RbCa$_2$IO$_6$ (Pnnm)
functional: DFT (r2SCAN)
average Bader volume of Rb: 23.8 Å³
average Bader volume of Ca: 12.8 Å³
average Bader volume of I: 8.4 Å³
average Bader volume of O: 15.4 Å³

Mg$_3$ZrAg$_4$ (P4/mmm)
functional: DFT (r2SCAN)
Im ε$_{inter}$ at ħω = 3 eV: 8.7
Im ε$_{inter}$ at ħω = 5 eV: 3.3

La$_{12}$Fe$_6$Ga (Im$\bar{3}$)
functional: DFT (r2SCAN)
V$_{zz}$(Ga): 1.56 ×10²¹ V/m²
Ga quadrupolar asymmetry parameter η$_Q$: 0.86
magnitude of the Ga quadrupole coupling constant: 6.45 MHz
highest nuclear quadrupole resonance frequency of gallium: 3.60 MHz

Mn2P (Pnma)
functional: DFT (r2SCAN)
Mn–P nearest-neighbor distance: 2.26 Å